When cubic magnesium antimonide Mg7Sb (Fm-3m) is calculated with r2SCAN, the mean Bader charge (Sb) is -2.71 e.
We ran r2SCAN on TiPt12In3 (P4/mmm) and found that its mean Bader charge (Ti) is 1.71 e, its mean Bader charge (Pt) is -0.43 e and its mean Bader charge (In) is 1.13 e.
When hexagonal Nb4ZnGeC2 (P-6m2) is calculated with r2SCAN, the mean Bader charge (Nb) is 1.33 e, the mean Bader charge (Zn) is -0.65 e, the mean Bader charge (Ge) is -0.91 e and the mean Bader charge (C) is -1.88 e.
When rhombohedral Ti-Cu-In compound TiCu9In2 (R-3m) is calculated with r2SCAN, the mean Bader charge (Ti) is 1.42 e, the mean Bader charge (Cu) is -0.24 e and the mean Bader charge (In) is 0.37 e.
When tetragonal Zr-Ti-Ni compound ZrTiNi (P4/nmm) is calculated with r2SCAN, the mean Bader charge (Zr) is 1.19 e, the mean Bader charge (Ti) is 1.14 e and the mean Bader charge (Ni) is -2.33 e.
When orthorhombic RbVO3 (rubidium metavanadate) (Pbcm) is calculated with r2SCAN, the mean Bader charge (Rb) is 0.89 e, the mean Bader charge (V) is 2.24 e and the mean Bader charge (O) is -1.04 e.
When tetragonal magnesium zinc cobalt oxide Mg14ZnCoO16 (P4/mmm) is calculated with r²SCAN+U, the mean Bader charge (Mg) is 1.74 e, the mean Bader charge (Zn) is 1.30 e, the mean Bader charge (Co) is 1.32 e and the mean Bader charge (O) is -1.69 e.
When Ca2MgPt2Ge3 (Cm) is calculated with r2SCAN, the mean Bader charge (Ca) is 1.37 e, the mean Bader charge (Mg) is 1.50 e, the mean Bader charge (Pt) is -1.67 e and the mean Bader charge (Ge) is -0.30 e.